Calculations on ordered KTa₀.₅Nb₀.₅O₃ (space group P4/mmm) with HSE06@PBE yield a calculated band gap of 3.59 eV. Experiment gives KTa0.5Nb0.5O3 (alloy) a band gap of 3.6 eV.